DFT results

| Crystal | Space group | Functional | Result | measured |
|---|---|---|---|---|
| TiWB2 | Amm2 | DFT-r2SCAN | theoretical band gap 0.0 eV | - |
| Mg2(PO4)F | I41/amd | r²SCAN+U | density 3.08 g/cm³ | Mg2(PO4)F (wagnerite, P21/c): density 3.15 g/cm³ (natural mineral, specific gravity) |
| BaSb2O6 | P63/mcm | DFT-r2SCAN | electronic permittivity by r2SCAN 3.24 | - |
| MnCr2O6 | C2/m | DFT-r2SCAN | density 4.76 g/cm³; cohesive energy 5.09 eV/atom | - |
| Li2CuPO4 | I-42m | r²SCANh | energy of formation -2.2 eV/atom | - |
| PbThO3 | Pm-3m | DFT-HSE06 | theoretical band gap 1.9 eV | - |
| Li5CdSnSb | R3m | r²SCAN+rVV10 | volume 18 Å³/atom | - |
| ScPtGa | P-62m | DFT-r2SCAN | density 9.93 g/cm³; energy above competing phases -63 meV/atom; cohesive energy 5.33 eV/atom; states at Fermi level 0.69 per eV per atom | - |
| Ra2SrAg3Sb3 | P6322 | DFT-HSE06 | theoretical least direct gap 0.83 eV | - |
| Ti5CSb3 | P63/mcm | DFT-r2SCAN | volume 17 Å³/atom | - |
| Gd3Ga2 | P4/mbm | DFT-r2SCAN | density 7.79 g/cm³; energy above competing phases 24 meV/atom; cohesive energy 4.11 eV/atom | - |
| n = 2 Ruddlesden–Popper Sr3Ti2O7 | - | r²SCANh | energy of formation -3.4 eV/atom | - |
| K2Ba2Te2O9 | P-3m1 | DFT-HSE06 | theoretical least direct gap 1.25 eV; density 5.52 g/cm³; energy above competing phases 153 meV/atom | - |
| MgNiCo3O8 | R-3m | DFT-r2SCAN | density 4.91 g/cm³; cohesive energy 4.74 eV/atom; states at Fermi level 0.119 per eV per atom | - |
| RbMn2AsPo | I4mm | DFT-r2SCAN | largest altermagnetic splitting 0.74 eV; mean altermagnetic splitting 0.268 eV; lead of the best altermagnetic order over the best other 2.0 meV per magnetic atom | - |
| PbMnO(BO3) | Pnma | r²SCAN+U+rVV10 | density 6.58 g/cm³; energy above competing phases -29 meV/atom | - |